DFT results

Compound & Symmetry & Functional & Result \\
\hline
Mn2RuPd9 & P-3m1 & r²SCAN & volume 14.9 Å³/atom \\
hexagonal Bi1 Rb1 Sn1 & #186 & HSE & net moment 0.00 μB/atom \\